We ran DFT (LDA) on ScAgZnAl (F-43m) (remark: doubtful: it includes the strain energy of another functional's geometry) and found that its E_form is -0.4 eV atom⁻¹.